Simulation summary

W on N's site in free-standing monolayer h-BN by dielectric-dependent range-separated hybrid r2SCAN -> most stable charge with Fermi level in mid gap 0.00 e, highest stable charge 1 e, lowest stable charge -1 e
substitutional defect Y_Hf in an unsupported 1T-HfS2 sheet one monolayer thick by dielectric-dependent range-separated hybrid r2SCAN -> most stable charge with Fermi level in mid gap -1 e, highest stable charge 1 e, lowest stable charge -1 e